DFT results

With r2SCAN meta-GGA, we obtain for tetragonal AuPt5Zn4 in P4/mmm a real part of the dielectric function at 633 nm of -6.9 and an ε″(633 nm) of 16.
Calculations on tetragonal In10La2Ni in I4/mmm with r2SCAN meta-GGA yield a real part of the dielectric function at 633 nm of -6.4 and an ε″(633 nm) of 27.
With r2SCAN meta-GGA, we obtain for Sr2NiCu3Sb4 in P-4m2 a real part of the dielectric function at 633 nm of 3.5 and an ε″(633 nm) of 6.0.
With r2SCAN meta-GGA, we obtain for hexagonal Cu2In3Mg3Rh in P-62m a real part of the dielectric function at 633 nm of -14 and an ε″(633 nm) of 16.
With r2SCAN meta-GGA, we obtain for LaY2Ga4 in Immm a real part of the dielectric function at 633 nm of -1.4 and an ε″(633 nm) of 15.
With r2SCAN+rVV10, we obtain for rhombohedral AlBa2Pt2 in R-3m a real part of the dielectric function at 633 nm of -1.3 and an ε″(633 nm) of 9.5.
Calculations on triclinic Cu5Ga4 in P-1 with r2SCAN meta-GGA yield a real part of the dielectric function at 633 nm of -19 and an ε″(633 nm) of 16.
With r2SCAN meta-GGA, we obtain for tetragonal AuPtY in I4mm a real part of the dielectric function at 633 nm of -2.8 and an ε″(633 nm) of 16.